## V₆Ga₂C (I4/mmm), -0.75% biaxial strain parallel to (100)
r2SCAN results
volume: 12.8 Å³/atom

## CoAl₂SO₈ (Cmmm), +0.8% biaxial strain parallel to (001)
r2SCAN results
volume: 8.5 Å³/atom

## ordered NiGe₀.₅Si₀.₅ (P4/nmm)
WC results
remark: doubtful: it includes the strain energy of another functional's geometry
energy of formation: -0.37 eV/atom

## V₅IrSi₂ (P-4m2)
r2SCAN results
density: 8.172 g/cm³
mean distance to the nearest neighbour: 2.393 Å
lattice constant a: 4.636 Å
lattice constant c: 4.756 Å
mean distance from the Ir site to its 14 nearest neighbours: 2.724 Å

## 3R-MoSe₂ (R3m), under uniaxial strain of -2% in the [0001] direction
GFN1-xTB (tight binding) results
remark: doubtful: it relaxed to a cell whose proportions differ from the given one's by over 8%
hole mass (harmonic mean over directions): 0.823 m_e
energy relative to the unstrained cell: 1.775 meV/atom
uniaxial stress, positive in tension: -1.509 GPa
experiment: MoSe2 (phase not stated): hole mass 0.67 m_e (monolayer, spin-resolved, lighter of two spin-split valence bands)

## CdBiO₂F (P2₁/m)
rev-vdW-DF2 results
remark: doubtful
hole mass (harmonic mean over directions): 1.367 m_e

## In5SbTe9 (P31m)
rev-vdW-DF2 results
energy of formation: -0.22 eV/atom

## Rb₂AgYF₆ (Fm-3m)
HSE06 results
calculated band gap: 4.81 eV

## BaHgZn₂ (R3m)
PET-MAD-S 1.6 (machine-learned potential) results
volume: 26.7 Å³/atom

## ZrSiO₄ (R-3m)
LDA results
calculated band gap: 1.45 eV
experiment: ZrSiO4 (phase not stated): band gap 6.5 eV (approximate)

## ordered PbGe₀.₂₅Si₁.₇₅ (P3m1), P = 4 GPa
r2SCAN results
remark: doubtful: the cell's symmetry or starting geometry may have kept it from a lower structure
change in volume: -7.423 %

## Pb3RuFe2O9 (P4/mmm)
rMS-RPBEl results
remark: doubtful: the cells may be in different spin or electronic states, so their differences needn't come from the stated change
density of states within about 0.4 eV of the Fermi level: 0.375 states/eV per atom
spin polarisation near the Fermi level: 6.14 %
largest spin moment on one atom: 3.459 μB